DFT results

Compound & Symmetry & System & Method & Remark & Result \\
\hline
ZnF2(110) & - & ligand transfer F* + HCOOH → HCOO* + HF, which hands HCOO to a top Zn atom (originally bonded to 5 F), 1.65 nm² cell & r2SCAN+rVV10 & not checked against measurements; the product has a lower form & reaction energy (from the separated reactants to the separated products) -0.19 eV; desorption energy of the gaseous product 0.73 eV \\
amorphous InGaZnO_x (In/Ga/Zn molar ratio 4/1/1) & - & Ga atom (bonded to 5 O at 1.84 to 2.03 Å), quenched sample no. 6, free of defects & r2SCAN meta-GGA & such values missed their lab check; a learned potential made the glass & quadrupole coupling C_Q of ⁷¹Ga -21.0 MHz; field-gradient asymmetry η 0.34 \\
hydroxylated α-Al2O3(0001), with 15.3 bridging OH per nm² & - & reaction O-H* + SiMeCl3 → O-SiMeCl2* + HCl (first ligand exchange), 1.37 nm² cell & r2SCAN+rVV10 & - & highest occupied level of the slab (before the step, relative to vacuum) -5.57 eV; lowest unoccupied level of the slab (before the step, relative to vacuum) -0.60 eV; highest occupied level of the slab (after the step, with any gaseous product gone, relative to vacuum) -6.03 eV; lowest unoccupied level of the slab (after the step, with any gaseous product gone, relative to vacuum) -0.84 eV \\
hydroxylated monoclinic HfO2(-111), with 2.3 terminal OH and 2.3 bridging OH per nm² & - & F atom (in F3S; bonded to S; F-S 1.70 Å) of reacted SF4 (split into F3S (on O) and F (on Hf)), coverage 0.76 per nm² & r2SCAN on r2SCAN+rVV10 geometries & other products may be lower & Bader charge of F (ground state) -0.65 e; Bader charge of F (with the core hole, counting its charge) 0.05 e; adsorbate's gain of Bader electrons with the core hole (which overstates the charge transfer) 0.26 \\
clean GaN(101̄0) surface & - & reaction Ga(CH3)3(g) → Ga(CH3)2* + CH3* (dissociative adsorption; Ga(CH3)2 goes to the N atom and CH3 to the In atom) at two bonded surface atoms (bare In and bare N), 1.32 nm² simulation cell & HSE06-D3(BJ)//r2SCAN+rVV10 & not checked against measurements & adsorption energy before reaction (negative if bound) -2.06 eV; reaction energy (from the separated reactants to the product) -3.01 eV \\
PtAl₂ (platinum dialuminide) & Fm3̄m, cubic & fluorite structure, (110)[11̄0] shear, other stress components relaxed & DFT (PBEsol) & past the peak, where the crystal may have given way; past the first instability in r2SCAN & true shear stress (at 43.8% shear strain) 14.3 GPa \\
amorphous InGaZnO_x (In/Ga/Zn molar ratio 1/4/1) & - & O atom (neighbours Ga at 1.87 Å (which has 5 O), Ga at 1.89 Å (5 O), In at 2.14 Å (6 O); 2.59 Å from the defect) at an O vacancy holding one H (charge -1; as H on metal; the missing O was bonded to 2 Ga; nearest metals Ga at 1.9 Å, Ga at 2.3 Å, Zn at 2.6 Å, Ga at 2.9 Å and Zn at 3.0 Å) & HSE06 on r2SCAN geometries & such values missed their lab check; a learned potential made the glass; metals trap two of the electrons, and in HSE06 such forms are almost never as stable as charge +1 & quadrupole coupling C_Q of ¹⁷O 4.08 MHz; field-gradient asymmetry η 0.59 \\
hydrogen interstitial (H_i) in amorphous In-Ge oxide with In:Ge = 5:1 & - & sample mean & HISS + transition-state theory with r2SCAN prefactors & a learned potential made the glass; the activation energy is too high, to judge by measurements on In-Ga-Zn oxides & log10 of the defect's diffusivity in cm²/s (at 100 °C, Fermi level at the conduction band minimum, with trapping at charge -1) -17.6; log10 of the defect's diffusivity in cm²/s (at 200 °C, Fermi level at the conduction band minimum, with trapping at charge -1) -14.2; log10 of the defect's diffusivity in cm²/s (at 300 °C, Fermi level at the conduction band minimum, with trapping at charge -1) -12.0; log10 of the defect's diffusivity in cm²/s (at 400 °C, Fermi level at the conduction band minimum, with trapping at charge -1) -10.5 \\
C (carbon) & Fd3̄m, cubic & Mg-Ge pair (Mg_C–Ge_C), μ_tot(q = +1) = 1 μB, μ_tot(q = 0) = 0 μB & r2SCAN meta-GGA & it has rearranged away from the named sites; such values missed their lab check & effective phonon energy (charge +1, along the +1/0 configuration coordinate) 87 meV; relaxation energy (charge 0, from the geometry of charge +1) 0.05 eV; Huang Rhys factor (charge 0, from the geometry of charge +1) 0.53; effective phonon energy (charge 0, along the +1/0 configuration coordinate) 97 meV; emission width at 0 K (electron capture at charge +1) 0.17 eV \\
the aqueous cleavage of the Si-O bond of Si(OH)3-OGe(OH)3 (a cluster model of SiGe's oxide) by H3PO4 with H3O⁺ & - & 3 further explicit waters, etchant at 1 mol/L, its parts already together, an alternative to the lowest path found, associative path & PBE0-D3(BJ)/SMD//B3LYP-D4 & this method missed its lab check & Gibbs energy barrier at 25 °C (largest rise from the reactants or any minimum reached first) 58.1 kJ/mol \\
adsorbate-free NiAl(110) & - & ordered monolayer of the phosphonic acid C7H9O3P (R-PO(OH)2 → RPO3H* + ½ H2, R = benzyl), 4.33 molecules/nm², 2 per cell & optB88-vdW on rev-vdW-DF2 geometries & not checked against measurements & reaction energy per molecule (from the uncoated surface and the gas, negative if favourable) -2.98 eV \\
isolated Ag adatom on monolayer WS₂ under 3% biaxial tensile strain & - & - & transition-state theory on rev-vdW-DF2 with r2SCAN+rVV10's prefactor & the same calculation in r2SCAN+rVV10 missed its lab check on barriers; only a scale, as the barrier is under 3 kT & rate per path of hopping in the easiest direction (25 °C) 9.3e+10 s⁻¹; rate per path of hopping in the easiest direction (100 °C) 1.4e+11 s⁻¹; rate per path of hopping in the easiest direction (250 °C) 2.4e+11 s⁻¹; rate per path of hopping in the easiest direction (400 °C) 3.2e+11 s⁻¹ \\
amorphous In-Zn mixed oxide with a molar In-to-Zn ratio of 2:1 & - & In atom (bonded to 6 O; 3.89 Å from the defect) at an O vacancy holding two H (charge 0; as two H on metals; the missing O was bonded to 4 In; nearest metals In at 2.1 Å, In at 2.3 Å, In at 2.4 Å, In at 2.8 Å and Zn at 3.7 Å) & LAK on r2SCAN geometries & such values missed their lab check, which had only other elements; a learned potential made the glass & quadrupole coupling C_Q of ¹¹⁵In 90 MHz \\
hydrogenated amorphous carbon (a-C:H) with 36% H (modelled as C96H54) & - & reaction C-C + HBr → C-Br + H-C of one molecule with one C-C bond, at one 1.57 Å bond picked as typical, with the attacked C bonded to 1 H and 3 C, and the leaving C to 4 C at angles of 98°, 104° and 121° to the bond, with the molecule beside it, before it reacts & r2SCAN+rVV10 & the glass is a bond-switching model & distance from the attacked C to the leaving C 1.56 Å; distance from the attacked C to the molecule's Br 3.14 Å; distance from the molecule's Br to the transferred H 1.49 Å; distance from the leaving C to the transferred H 5.03 Å \\
hydrogenated amorphous silicon, with 10% H (modelled as H12Si108) & - & reaction Si-Si + HCl → Si-Cl + H-Si of one molecule with one Si-Si bond, at one 2.41 Å bond picked as typical, with the attacked Si bonded to 4 Si, and the leaving Si to 4 Si at angles of 90°, 107° and 118° to the bond & PBE0-D3(BJ) on r2SCAN+rVV10 geometries & barely checked against measurements; a learned potential made the glass; other bonds change too; probably about 0.2 eV too low, to judge by coupled cluster on molecules; the highest of 2 saddles & activation barrier (from the molecule's lowest state beside the bond) 0.31 eV \\
amorphous InGaZnO_x (In/Ga/Zn molar ratio 10/1/1) & - & O atom (bonded to 4 In at 2.09 to 2.30 Å) (the lower in coupling of 2 such), quenched sample no. 6, free of defects & r2SCAN meta-GGA & such values missed their lab check; a learned potential made the glass & quadrupole coupling C_Q of ¹⁷O 1.90 MHz; field-gradient asymmetry η 0.59 \\
O vacancy close to the o-HfO₂(100)/a-SiO₂ heterointerface & - & 1.9 Å into the amorphous SiO2 from interface 1, total charge 0, reaction: Si-Si + H2 → Si-H + H-Si & r2SCAN+rVV10 & one path at one site in one model; may include a change elsewhere in the stack; not checked against measurements & forward barrier 2.39 eV \\
bare Ru(0001) & - & O atom (bonded to C) of intact adsorbed Co(CO)3(NO), coverage 0.99 per nm² & r2SCAN on r2SCAN+rVV10 geometries & partly dissociated, with a bond stretched by over 18% & Bader charge of O (ground state) -1.11 e \\
bare wurtzite ZnO(10-10) & - & surface Zn atom (bonded to 3 O, and to Cl of the adsorbate; 0.2 Å below the adsorbate-free surface's top heavy atom; one of 2 alike) beside reacted BCl3 (split into BCl2 (on O and Zn) and Cl (on Zn)), coverage 0.75 per nm² & HSE06 ΔSCF on r2SCAN+rVV10 geometries & its lab check passed, but had no case like this; other products may be lower & core-level Zn 2p3/2 binding-energy shift (relative to the substrate's own line) 0.70 eV \\
CdTe (cadmium telluride) & F4̄3m, cubic & under negative hydrostatic pressure & r2SCAN meta-GGA & past the first instability in r2SCAN & shortest Cd-Te distance (among the unstrained crystal's neighbours, at the highest stress) 3.24 Å; longest Cd-Te distance (among the unstrained crystal's neighbours, at the highest stress) 3.24 Å \\
aqueous Si–N bond cleavage in SiF₃-NHSiF₃ (Si3N4 cluster model) by H2O with the assistance of H₃PO₄ & - & microsolvated by 3 extra waters, 1 mol/L etchant, associative route & PBE0-D3(BJ)/SMD//B3LYP-D4 & this method missed its lab check; in ωB97M-V/SMD it lies below a neighboring minimum, so is no barrier from that side & Gibbs energy of the fourth transition state relative to the separated reactants (H transfer, 25 °C) -11.9 kJ/mol \\
dried non-crystalline SiO₂ with strained, surface-exposed Si and free OH at an areal density of 1.4 nm⁻² & - & C atom (bonded to H, 2 C and Co; one of 5 alike) of intact adsorbed CoCp(CO)2, areal coverage of 0.69 per square nanometer & HSE06 ΔSCF on r2SCAN+rVV10 geometries & not checked against measurements; one small patch, and a learned potential made the glass; the surface is metastable, as it has a lower form; at best metastable, as a reacted form is lower & core-level C 1s binding-energy shift (relative to C bonded to H, 2 C and Co in gaseous CoCp(CO)2) 0.86 eV \\
gas-phase ligand exchange between RuH(O)F₃ and BH₃ to form RuH₂(O)F₂ and BH₂F & - & - & transition-state theory with Eckart tunneling on r2SCAN-D4//ωB97X-D3(BJ) & not checked against measurements; a species has a lower, rearranged form; overstated, as the saddle lies below the reactants & log10 of the rate constant in cm³ molecule⁻¹ s⁻¹ (100 °C, high-pressure limit) -11.1; log10 of the rate constant in cm³ molecule⁻¹ s⁻¹ (200 °C, high-pressure limit) -11.4; log10 of the rate constant in cm³ molecule⁻¹ s⁻¹ (300 °C, high-pressure limit) -11.6; log10 of the rate constant in cm³ molecule⁻¹ s⁻¹ (400 °C, high-pressure limit) -11.7 \\
SiC & P63mc & W on Si's site at the C core of the Frank partial of vacancy type, 4H polytype, Burgers vector 1/4[0001], line along ⟨11-20⟩, fault plane (0001), lowest core structure found, one defect per 12.3 Å of line & HSE06 on r2SCAN geometries & not checked against measurements & most stable charge state (at the core, Fermi level at mid-gap) 0.00 e; most stable charge state (in the bulk, Fermi level at mid-gap) 1 e; transition level above the bulk valence band (+1/0, at the core) 1.37 eV; transition level above the bulk valence band (+2/+1, in the bulk) 1.03 eV; transition level above the bulk valence band (+1/0, in the bulk) 1.69 eV; transition level above the bulk valence band (0/-1, in the bulk) 3.13 eV \\